First-principles data

orthorhombic intermetallic Ni14CuIn [No. 38]; DFT (r2SCAN); density of states at the Fermi level 1.10 per eV per atom
tetragonal intermetallic Zr2TaFe [No. 99]; DFT (r2SCAN); slope of ln(magnetic moment) vs. ln(volume) 2.76; bulk modulus under hydrostatic loading 113 GPa
rhombohedral Ag3PS3 [No. 161]; r²SCAN shifted to the HSE06 gap; calculated absorption edge offset above Eg 0.69 eV; threshold energy for direct absorption of 10 per micrometer 3.10 eV; direct contribution to the absorption coefficient at 589 nm 0.00 per μm; maximum theoretical PV efficiency for a 0.5-micrometer-thick absorber (direct absorption only) 5.8 %
monoclinic intermetallic Sr3AgIn3 [No. 12]; DFT (r2SCAN) (remark: metallic, and in good metals electrons carry most of the heat); Pugh's ratio B/G 2.16; P-wave velocity VP 3.17 km s⁻¹; S-wave velocity VS 1.69 km s⁻¹; Debye velocity 1.89 km s⁻¹; Debye temperature θD 177 K; lower limit of lattice thermal conductivity 0.36 W/(m K)